r2SCAN0 gives rhombohedral ZnSnSe2 (#160) (1 GPa) a calculated band gap of 1.60 eV.

DFT (PBEsol) gives Li2ThGeS4 (P2/m) a hole mass (harmonic mean over directions) of 0.358 m_e, a shear modulus (Hill average) of 26.36 GPa, a Young's modulus (Hill average) of 66.88 GPa, a highest zone-centre vibration of the computed cell of 304.4 cm⁻¹, a Poisson's ratio (Hill average) of 0.269 and a longitudinal speed of sound in a polycrystal of 4.253 km/s.

PET-OMAD-S (machine-learned potential) predicts that monoclinic Sc4AsSb2Bi (#10) (biaxially strained by -3.6% in the (001) plane, cell otherwise fixed) has a lowest optical phonon at the zone centre (negative if imaginary) of 51.84 cm⁻¹.

r2SCAN+D3(BJ)-ATM predicts that trigonal NaKAsH (#156) has a volume of 24.0 Å³ per atom.